Simulation summary

[HSE06 + spin-orbit coupling] Ca3AsP in No. 14, conduction electrons: maximum power factor per unit relaxation time (PF/τ) at 900 K = 18 ×10¹⁰ W/(m K² s)